When Al4InAs2Sb3 (Cm) is calculated with hybrid DFT (HSE06) (remark: doubtful: it includes the strain energy of another functional's geometry), the mixing energy relative to In<sub>5</sub>As<sub>2</sub>Sb<sub>3</sub> and Al<sub>5</sub>As<sub>2</sub>Sb<sub>3</sub> in the Cm structure is 3.924 meV per atom.
When ordered Al<sub>0.6</sub>In<sub>0.4</sub>As<sub>0.4</sub>Sb<sub>0.6</sub> (Cm, #8) is calculated with DFT (LDA) (remark: doubtful: it includes the strain energy of another functional's geometry), the mixing energy relative to In<sub>5</sub>As<sub>2</sub>Sb<sub>3</sub> and Al<sub>5</sub>As<sub>2</sub>Sb<sub>3</sub> in the Cm structure is 4.010 meV per atom.
We ran DFT-PBEsol on ordered Al<sub>0.2</sub>In<sub>0.8</sub>As<sub>0.4</sub>Sb<sub>0.6</sub> (Cm, #8) and found that its mixing energy relative to In<sub>5</sub>As<sub>2</sub>Sb<sub>3</sub> and Al<sub>5</sub>As<sub>2</sub>Sb<sub>3</sub> in the Cm structure is 3.611 meV per atom.